Computed values

1. dried amorphous SiO2, with strained, exposed Si and 1.4 free OH per nm², N atom (bonded to 2 C, and to Si of the surface) of intact adsorbed imidazole, coverage 0.69 per nm²: HSE06 ΔSCF on r2SCAN+rVV10 geometries (remark: not checked against measurements; one small patch, and a learned potential made the glass; the surface is metastable, as it has a lower form) core-level N 1s binding-energy shift (relative to N bonded to 2 C in gaseous imidazole) 2.72 eV